Q: What does DFT-PBEsol give for a (110)-oriented surface of Rh4Ir (I4/m) (12.7 Å film)?
A: The N(E) within ~0.2 eV of EF is 1.401 states/eV per atom.

Task: estimate the DFT (r2SCAN) result for the (010) surface of TiRu6Al5 (Cmmm) (6.3 Å film).
Answer: N(E) within ~0.2 eV of EF 0.825 states/eV per atom

Q: What does rev-vdW-DF2 give for the (111) surface of BaBi3 (Pm-3m) (11.7 Å film)?
A: The N(E) within ~0.2 eV of EF is 0.612 states/eV per atom.

Task: estimate the MS-PBEl result for a (001) film of MgScNi (about 8 Å thick (on the ordered crystal's own axes), with Cd for the outermost Mg).
Answer: N(E) within ~0.2 eV of EF 0.835 states/eV per atom

Q: What does hybrid DFT (HSE06) give for a (11-20)-oriented surface of ZnAuLa2Si2 (P-6m2) (6.4 Å film)?
A: The N(E) within ~0.2 eV of EF is 0.402 states/eV per atom.

Task: estimate the DFT (r2SCAN) result for AlCoMnB2 (Amm2).
Answer: N(E) within ~0.2 eV of EF 0.509 states/eV per atom, G_VRH 138.7 GPa, E_Hill 347.6 GPa, ν (Hill average) 0.253, aggregate compressional wave velocity VP 8.324 km/s and transverse wave speed cT in a polycrystalline solid 4.785 km/s

Q: What does hybrid DFT (HSE06) give for a (110)-oriented surface of NiRhMo2 (Pmmm) (11.0 Å film)?
A: The N(E) within ~0.2 eV of EF is 0.672 states/eV per atom.

Task: estimate the DFT (LDA) result for a (001)-oriented surface of PtPu (Cmcm) (12.7 Å film).
Answer: N(E) within ~0.2 eV of EF 4.229 states/eV per atom, spin polarisation of the electronic states near the Fermi level 88.09 % and maximum site-projected spin moment 4.981 μB

Task: estimate the optB88-vdW result for a (100)-oriented surface of Pd2Pt2Ca2P3 (I-4m2) (6.1 Å film) (remark: doubtful).
Answer: N(E) within ~0.2 eV of EF 0.467 states/eV per atom

Q: What does hybrid DFT (HSE06) give for a (11-20)-oriented surface of Ag3Pt (R-3m) (4.2 Å film)?
A: The N(E) within ~0.2 eV of EF is 0.535 states/eV per atom.

Q: What does HISS+SOC give for the (110) surface of Ca2AuGa (P4/mmm) (10.1 Å film)?
A: The N(E) within ~0.2 eV of EF is 0.435 states/eV per atom.

Task: estimate the r2SCAN+rVV10 result for the (010) surface of NiCu2Sn4 (C2/m) (8.2 Å film) (remark: doubtful).
Answer: N(E) within ~0.2 eV of EF 0.475 states/eV per atom

Task: estimate the DFT (r2SCAN) result for SnZn2Sb2 (I4cm) (remark: doubtful).
Answer: N(E) within ~0.2 eV of EF 0.281 states/eV per atom

Q: What does DFT (LDA) give for a slab model of the (100) surface of In3Ru (about 7 Å thick, with Pb for the outermost In)?
A: The N(E) within ~0.2 eV of EF is 0.808 states/eV per atom.

Q: What does DFT-PBEsol give for a (110)-oriented surface of MoSrF6 (I4/m) (4.3 Å film) (remark: doubtful: the average over energy may be far from the value at the Fermi level itself, and can even change the other way)?
A: The N(E) within ~0.2 eV of EF is 0.703 states/eV per atom.

Q: What does optB88-vdW give for a (110)-oriented surface of GaRu2W (P4/mmm) (8.4 Å film)?
A: The N(E) within ~0.2 eV of EF is 0.749 states/eV per atom.

Task: estimate the hybrid DFT (HSE06) result for the (100) surface of Au2GeSb (Pmmn) (12.5 Å film).
Answer: N(E) within ~0.2 eV of EF 0.351 states/eV per atom

Q: What does DFT (r2SCAN) give for a slab model of the (110) surface of PdMoV2 (about 11 Å thick, with Zn for the outermost Pd)?
A: The N(E) within ~0.2 eV of EF is 1.258 states/eV per atom.

Task: estimate the rev-vdW-DF2 result for an isolated sheet of VTe2 (R3m) (2 layers).
Answer: N(E) within ~0.2 eV of EF 0.325 states/eV per atom, spin polarisation of the electronic states near the Fermi level -32.93 % and maximum site-projected spin moment 0.929 μB

Task: estimate the PBEsol+D3(BJ) result for a (10-11)-oriented surface of BiSnAg (R-3m) (11.5 Å film).
Answer: N(E) within ~0.2 eV of EF 0.429 states/eV per atom

Task: estimate the AM05 result for a (11-20)-oriented surface of Y3C2 (R-3m) (9.0 Å film).
Answer: N(E) within ~0.2 eV of EF 0.405 states/eV per atom

Q: What does DFT (r2SCAN) give for the (100) surface of SrPt2GaAl (I-4m2) (10.5 Å film)?
A: The N(E) within ~0.2 eV of EF is 0.453 states/eV per atom.

Task: estimate the DFT-PBEsol result for a (100)-oriented surface of Ag2Au (Immm) (10.0 Å film) (remark: doubtful).
Answer: N(E) within ~0.2 eV of EF 0.272 states/eV per atom

Task: estimate the DFT (r2SCAN) result for a (001)-oriented surface of AgBa4Ge (C2/c) (6.2 Å film).
Answer: N(E) within ~0.2 eV of EF 0.700 states/eV per atom